{"compound": "Cu4SnAs10", "space_group": "R3m", "system": "using the Cu4SnP10 cell parameters", "method": "LDA", "electronic density of states near the Fermi level (within about 0.4 eV) [states/eV per atom]": 0.166}